First-principles data

According to HSE06 ΔSCF on r2SCAN+rVV10 geometries, a C atom (in C9H21O3Ti; bonded to H, O and 2 C; one of 3 alike) of the adsorbed product of the step O-H* + Ti(OiPr)4 → O-Ti(OiPr)3* + iPrOH on hydroxylated monoclinic HfO2(001), with 7.6 bridging OH per nm² (coverage 0.95 per nm²) (remark: not checked against measurements; the product may have lower forms) has a core-level C 1s binding-energy shift (relative to C bonded to H, O and 2 C in gaseous Ti(OiPr)4) of -0.33 eV. At the r2SCAN ΔSCF on r2SCAN+rVV10 geometries level, a C atom (in C2H6N; bonded to 3 H and N; 1.7 Å above the adsorbate-free surface's top heavy atom) of reacted Ti(NMe2)4 (split into C6H18N3Ti (on N and Si) and C2H6N (on Si)) on bare (0001)-oriented β-Si3N4 surface (coverage = 0.67/nm2) (remark: not checked against measurements; the surface is metastable, as it has a lower form; other products may be lower) shows a shift of the C 1s binding energy relative to C bonded to 3 H and N in gaseous Ti(NMe2)4, mean over 8 alike atoms of -0.44 eV, an initial-state part of the C 1s shift (relative to C bonded to 3 H and N in gaseous Ti(NMe2)4, a mean over 8 such atoms) of 0.66 eV and a final-state (screening) part of the C 1s shift (relative to C bonded to 3 H and N in gaseous Ti(NMe2)4, a mean over 8 such atoms) of -1.10 eV. According to r2SCAN ΔSCF on r2SCAN+rVV10 geometries, a C atom (bonded to 2 H, C and P) of intact adsorbed BuPO3H2 on clean Cu(111) surface (coverage = 0.67/nm2) (remark: not checked against measurements) has a core-level C 1s binding-energy shift (relative to C bonded to 2 H, C and P in gaseous BuPO3H2, after adding the adsorbate-free surface's work function) of -0.88 eV, an initial-state part of the C 1s shift (relative to C bonded to 2 H, C and P in gaseous BuPO3H2, after adding the adsorbate-free surface's work function) of 0.94 eV and a final-state (screening) part of the C 1s shift (relative to C bonded to 2 H, C and P in gaseous BuPO3H2, after adding the adsorbate-free surface's work function) of -1.82 eV. According to PBEsol ΔSCF on r2SCAN+rVV10 geometries, a C atom (in C2H5S; bonded to 3 H and C) of reacted EtSH (split into C2H5S (on Al) and H (on O)) on bare (1-102) surface of α-Al2O3 (coverage = 0.82/nm2) (remark: not checked against measurements; other products may be lower) has a C 1s CLS (reference: C bonded to 3 H and C in gas-phase C2H5SH) of -0.94 eV. At the HSE06 ΔSCF on r2SCAN+rVV10 geometries level, a C atom (bonded to 2 H, O and C) of intact adsorbed EtOH on adsorbate-free 4H-SiC(11-20) surface (coverage = 0.93/nm2) (remark: not checked against measurements; at best metastable, as a reacted form is lower; less sure, as electrons probably drifted into a level that the hole pulls down) shows a C 1s core-electron binding-energy shift referenced to the C with 2 H, O and C neighbours in gas-phase EtOH of -0.04 eV. According to PBEsol ΔSCF on r2SCAN+rVV10 geometries, a C atom (in C2H5; bonded to 2 H and C, and to Ge of the surface) of reacted GaEt3 (split into C4H10Ga (on Ge) and C2H5 (on Ge)) on bare Ge(100) in the p(2×2) buckled-dimer reconstruction (coverage = 0.78/nm2) (remark: not checked against measurements; other products may be lower) has a core-level C 1s binding-energy shift relative to C bonded to 2 H, C and Ga in gaseous GaEt3 of -0.83 eV. According to r2SCAN ΔSCF on r2SCAN+rVV10 geometries, a C atom (in CHMnO2; bonded to H and 2 O) of the adsorbed product of the step O-Mn(EtCp)* + HCOOH → O-Mn(O2CH)* + EtCpH (earlier: Mn(EtCp)2 binds at O-H and loses EtCp as EtCpH) on α-cristobalite SiO2(101) surface with 4.9 single silanol groups per nm² (coverage = 0.61/nm2) (remark: not checked against measurements; the product may have lower forms; less sure, as electrons probably drifted into a level that the hole pulls down) has a C 1s XPS peak shift on the binding-energy scale (zero at C bonded to H and 2 O in gas-phase HCOOH) of -1.40 eV and a CLS_FS of C 1s with respect to C bonded to H and 2 O in gaseous HCOOH of -1.42 eV. According to RPBE ΔSCF on r2SCAN+rVV10 geometries, a C atom (in a molecule with no bond to the surface; bonded to 3 H and Si; one of 6 alike) of intact adsorbed SiMe3(NHSiMe3) on bare Ir(111) (coverage 0.98 per nm²) (remark: not checked against measurements; at best metastable, as a reacted form is lower; the hole is probably overscreened in this small cell) has a core-level C 1s binding-energy shift (relative to C bonded to 3 H and Si in gaseous SiMe3(NHSiMe3), after adding the adsorbate-free surface's work function) of -0.24 eV. At the r2SCAN ΔSCF on r2SCAN+rVV10 geometries level, a C atom (bonded to 3 H and C) of intact adsorbed BuPO3H2 on hydroxylated monoclinic ZrO2(-111) surface (4.5 bridging OH/nm²) (coverage = 0.75/nm2) (remark: not checked against measurements; at best metastable, as a reacted form is lower) shows a core-level C 1s binding-energy shift (relative to C bonded to 3 H and C in gaseous BuPO3H2) of -0.51 eV, an initial-state part of the C 1s shift (relative to C bonded to 3 H and C in gaseous BuPO3H2) of 0.12 eV and a final-state (screening) part of the C 1s shift (relative to C bonded to 3 H and C in gaseous BuPO3H2) of -0.63 eV. At the HSE06 ΔSCF level, a C atom (bonded to 4 Si at 1.79 to 1.86 Å; 2.7 Å from the defect's centre; 1.6 Å into the 4H-SiC from the interface at the Si face (0001) of 4H-SiC) at interstitial H (charge 0; spin moment 1 μB; 1.1 Å into the amorphous SiO2 from the interface at the Si face (0001) of 4H-SiC) in a stack of nitrided SiO2 on the polar faces of 4H-SiC (remark: atoms' shifts narrowly missed their lab check; one small model of the interface; the mean of any spin-split line) shows a ΔBE (C 1s, same atom, with defect minus without) of 0.59 eV. According to RPBE ΔSCF on r2SCAN+rVV10 geometries, a C atom (in C12H9Co2O6; bonded to C and 2 Co, and to 2 Ru of the surface) of reacted dicobalt hexacarbonyl tert-butylacetylene (split into C12H9Co2O6 (on O and Ru) and H (on Ru)) on 0.25 ML O(hcp)/Ru(0001)-(2×2) (coverage = 0.57/nm2) (remark: not checked against measurements; other products may be lower) has a core-level C 1s binding-energy shift (relative to C bonded to H, C and 2 Co in gaseous CCTBA, after adding the adsorbate-free surface's work function) of -1.08 eV. At the r2SCAN ΔSCF on r2SCAN+rVV10 geometries level, a C atom (in C2H6N; bonded to 3 H and N; one of 2 alike) of the adsorbed product of the step Sn(NMe2)4 → Sn(NMe2)3* + NMe2* on bare TiN (100) substrate (coverage = 0.86/nm2) (remark: not checked against measurements; the product may have lower forms; the hole is probably overscreened in this small cell) shows a Fermi-referenced carbon 1s binding energy plus the adsorbate-free surface's work function, minus the 1s binding energy of carbon bonded to 3 H and N in gaseous Sn(NMe2)4 of -2.06 eV and a final-state (screening) part of the C 1s shift (relative to C bonded to 3 H and N in gaseous Sn(NMe2)4, after adding the adsorbate-free surface's work function) of -1.89 eV. At the RPBE ΔSCF on r2SCAN+rVV10 geometries level, a C atom (in C4H11NSi; bonded to 3 H and C) of reacted SiH3(NEt2) (split into C4H11NSi (on Mo) and 2 × H (on Mo)) on clean Mo(110) surface (coverage = 0.89/nm2) (remark: not checked against measurements; other products may be lower; the hole is probably overscreened in this small cell; a charge-transfer final state, so the main line may lie higher) shows a core-level C 1s binding-energy shift (relative to C bonded to 3 H and C in gaseous SiH3(NEt2), after adding the adsorbate-free surface's work function) of -0.38 eV. At the r2SCAN ΔSCF on r2SCAN+rVV10 geometries level, a C atom (in C11H19O2; bonded to 3 H and C; one of 6 alike) of reacted 2,2,6,6-tetramethyl-3,5-heptanedione (enol) (split into C11H19O2 (on Cu) and H (on O)) on bare Cu2O (111) substrate (coverage = 0.81/nm2) (remark: not checked against measurements; another termination may be more stable; the surface is metastable, as it has a lower form; includes a rearrangement of the slab; other products may be lower) shows a core-level C 1s binding-energy shift (relative to C bonded to 3 H and C in gaseous Hthd, a mean over 6 such atoms) of -0.65 eV, an initial-state part of the C 1s shift (relative to C bonded to 3 H and C in gaseous Hthd, a mean over 6 such atoms) of 0.86 eV and a final-state (screening) part of the C 1s shift (relative to C bonded to 3 H and C in gaseous Hthd, a mean over 6 such atoms) of -1.51 eV. At the r2SCAN ΔSCF on r2SCAN+rVV10 geometries level, a C atom (in C6H6N; bonded to H and 2 C; one of 5 alike) of the adsorbed product of the step OH* + aniline → NHPh* + H2O on (0001)-oriented hexagonal La2O3 with a hydroxylated surface carrying 10.0 OH sites per nm² (coverage = 0.83/nm2) (remark: not checked against measurements; one of several forms of this termination; the surface is metastable, as it has a lower form; the product may have lower forms; a little less sure, as it converged slowly) shows a core-level C 1s binding-energy shift (relative to C bonded to H and 2 C in gaseous aniline, C-C 1.39 to 1.40 Å) of -1.93 eV and a final-state (screening) part of the C 1s shift (relative to C bonded to H and 2 C in gaseous aniline, C-C 1.39 to 1.40 Å) of -1.32 eV. According to PBEsol ΔSCF on r2SCAN+rVV10 geometries, a C atom (in C2H6N; bonded to 3 H and N; one of 2 alike) of the adsorbed product of the step Hf(NMe2)4 → Hf(NMe2)3* + NMe2* on bare Rh(111) (coverage 1.01 per nm²) (remark: not checked against measurements; the product may have lower forms) has a core-level C 1s binding-energy shift (relative to C bonded to 3 H and N in gaseous Hf(NMe2)4, a mean over 8 such atoms, after adding the adsorbate-free surface's work function) of -0.51 eV. At the HSE06 ΔSCF on r2SCAN+rVV10 geometries level, a C atom (in C4F5; bonded to 2 F and C) of reacted hexafluorobutadiene (split into C4F5 (on Mg and O) and F (on Mg)) on bare MgO (100) substrate (coverage = 0.71/nm2) (remark: not checked against measurements; other products may be lower; less sure, as electrons probably drifted into a level that the hole pulls down) shows a C 1s core-level shift (CLS) from the line of C with bonds to 2 F and to C in gas-phase C4F6 of -1.67 eV. At the PBEsol ΔSCF on r2SCAN+rVV10 geometries level, a C atom (bonded to 3 H and O) of intact adsorbed MeOH on bare (010)-oriented β-Ga2O3 surface (coverage = 0.73/nm2) (remark: not checked against measurements; the surface is metastable, as it has a lower form) shows a C 1s binding energy shift relative to C bonded to 3 H and O in gas-phase methanol of 0.03 eV.